Compound  Space group  Case  Functional  Result  measured
WTaAl4  Imma  -  r²SCAN  D(E) averaged from about 0.4 eV below to about 0.4 eV above E_F 0.519 states/eV per atom  -
inverse spinel Fe3O4  -  at p = 8 GPa  WC  D(E) averaged from about 0.4 eV below to about 0.4 eV above E_F 0.505 states/eV per atom; spin polarisation in the vicinity of the Fermi level -54.89 %; largest local spin magnetic moment μ_spin 3.292 Bohr magnetons  Fe3O4 (Fd-3m) at ambient pressure: ordered moment = 3.7 μB (powder, for Fe, 298 K, B (octahedral) site, room temperature uncertain)
Al8C3N4  R-3m  at 10 GPa  r2SCAN+D4  D(E) averaged from about 0.4 eV below to about 0.4 eV above E_F 0.090 states/eV per atom  -
orthorhombic Mo2WTaS8  Pmm2  +2.4% axial strain in the [100] direction  GFN1-xTB (tight binding)  D(E) averaged from about 0.4 eV below to about 0.4 eV above E_F 0.276 states/eV per atom; elastic strain energy 4.469 meV per atom; uniaxial stress (+ tensile, − compressive) 3.266 GPa  -